Calculated properties

Compound & Space group & System & Functional & Remark & Result \\
\hline
WIr & P4/mmm & (110) surface, 11.7 Å film & GAM & - & DOS within ~0.2 eV of E$_F$ 0.746 states/eV per atom \\
(11$\bar{2}$0) ordered Ba$_{0.5}$Sr$_{0.5}$F surface & R$\bar{3}$m & d$_{slab}$ = 6.6 Å & HISS+SOC & - & DOS within ~0.2 eV of E$_F$ 0.263 states/eV per atom \\
(0 1 0) LaRuSi$_2$ surface & P2$_1$/m & d$_{slab}$ = 8.2 Å & HISS+SOC & - & DOS within ~0.2 eV of E$_F$ 0.284 states/eV per atom \\
NbGa & I41/amd & - & BLYP & - & DOS within ~0.2 eV of E$_F$ 0.294 states/eV per atom \\
Co$_2$Fe & I4/mcm & - & vdW-DF-cx & - & DOS within ~0.2 eV of E$_F$ 1.158 states/eV per atom; DOS spin polarization near E$_F$ 4.77 %; max. atomic spin moment m$_s$ 1.683 μB \\
(0 0 1) Ta$_2$MoGe$_2$Si$_4$ surface & C2 & d$_{slab}$ = 19.8 Å & DFT (PBEsol) & - & DOS within ~0.2 eV of E$_F$ 0.510 states/eV per atom \\
(11$\bar{2}$0) VHf$_2$TaC$_4$ surface & R$\bar{3}$m & d$_{slab}$ = 6.3 Å & DFT (PBEsol) & - & DOS within ~0.2 eV of E$_F$ 0.377 states/eV per atom \\
DyPtSb & F-43m & (110) surface, 4.6 Å film & PBEsol+SOC & - & DOS within ~0.2 eV of E$_F$ 2.874 states/eV per atom; max. atomic spin moment m$_s$ 4.481 μB; maximum absolute local orbital moment 2.922 μB \\
CaMnFeGe2 & I-4m2 & (100) surface, 3.9 Å film & DFT (PBEsol) & - & DOS within ~0.2 eV of E$_F$ 0.600 states/eV per atom; DOS spin polarization near E$_F$ 16.36 %; max. atomic spin moment m$_s$ 3.052 μB \\
(1 0 0) MgIn$_2$Ga$_2$ surface & P4/mbm & d$_{slab}$ = 3.6 Å & WC & - & DOS within ~0.2 eV of E$_F$ 0.408 states/eV per atom \\
CaAg$_2$GaS$_4$ & I$\bar{4}$2m & - & DFT-LDA & - & DOS within ~0.2 eV of E$_F$ 0.293 states/eV per atom \\
(1 0 0) NiAl$_2$ surface & C2/m & d$_{slab}$ = 6.4 Å & DFT-LDA & doubtful & DOS within ~0.2 eV of E$_F$ 0.478 states/eV per atom \\
(1 0 0) InCu$_3$Au$_4$Sn$_4$ surface & C2/m & d$_{slab}$ = 19.9 Å & GAM & - & DOS within ~0.2 eV of E$_F$ 0.338 states/eV per atom \\
(1 0 1) Sc$_5$AuAl$_4$ surface & P4/mmm & d$_{slab}$ = 9.9 Å & HSE06 hybrid DFT & - & DOS within ~0.2 eV of E$_F$ 0.527 states/eV per atom \\
(11$\bar{2}$0) V$_3$Mo$_2$ surface & R$\bar{3}$m & d$_{slab}$ = 4.2 Å & DFT (PBEsol) & - & DOS within ~0.2 eV of E$_F$ 1.567 states/eV per atom \\
(1 0 0) La$_2$Sc$_2$Ge$_2$N surface & I4/mmm & d$_{slab}$ = 6.5 Å & HSE06 hybrid DFT & - & DOS within ~0.2 eV of E$_F$ 0.625 states/eV per atom \\
VCo$_3$ & - & (0001)-oriented slab, ca. 14 Å thick, outermost cobalt exchanged for iron & r2SCAN meta-GGA & doubtful & DOS within ~0.2 eV of E$_F$ 0.620 states/eV per atom; DOS spin polarization near E$_F$ -76.74 %; max. atomic spin moment m$_s$ 2.585 μB \\
(0001) MgPd$_4$Sn$_2$ surface & R$\bar{3}$m & d$_{slab}$ = 21.7 Å & optB88-vdW & - & DOS within ~0.2 eV of E$_F$ 0.456 states/eV per atom \\
Pd$_4$AuZn$_5$ & P4/mmm & - & r2SCAN+rVV10+SOC & - & DOS within ~0.2 eV of E$_F$ 0.258 states/eV per atom \\
cobalt diselenide (CoSe$_2$) & P$\bar{3}$m1 & free-standing 2D crystal, 3-layer & TM & - & DOS within ~0.2 eV of E$_F$ 0.636 states/eV per atom \\
Ta8Pd & I4/mmm & (100) surface, 4.8 Å film & r2SCAN meta-GGA & doubtful & DOS within ~0.2 eV of E$_F$ 0.851 states/eV per atom \\
Ag2H2F5 & Immm & (100) surface, 5.3 Å film & DFT (PBEsol) & - & DOS within ~0.2 eV of E$_F$ 0.573 states/eV per atom \\
(0 0 1) ZrAg$_4$ surface & Immm & d$_{slab}$ = 21.8 Å & HISS & - & DOS within ~0.2 eV of E$_F$ 0.369 states/eV per atom \\
(1 0 0) BaMgPt$_2$Al surface & I$\bar{4}$m2 & d$_{slab}$ = 6.4 Å & r2SCAN meta-GGA & - & DOS within ~0.2 eV of E$_F$ 0.445 states/eV per atom \\